Simulation summary

Sn substitution for Cu at the (112)[11̄0] symmetric tilt GB in CuAl₂ (θ phase), substituting for Cu 1.5 Å from the boundary plane, one solute atom per 0.83 nm²
functional: DFT (r2SCAN)
remark: not checked against measurements
impurity segregation energy with respect to a substitutional lattice site in bulk CuAl₂ (negative if bound): -0.23 eV